Simulation summary

Boltzmann equation in r2SCAN gives triclinic Be₄O₃(SeO₄) [P1, No. 1] an off-diagonal share of the lattice thermal conductivity at room temperature from r2SCAN Boltzmann transport of 8.53 %, a κL anisotropy (max/min) at room temperature from the r²SCAN phonon BTE of 3.50, a minimum over directions of the lattice thermal conductivity κl at room temperature from r2SCAN Boltzmann transport of 2.66 W/(m K), a mean fractional phonon linewidth at room temperature from r²SCAN Boltzmann transport calculations of 1.58 % and an average κL (r2SCAN, 300 K) of 6.9 W/(m K).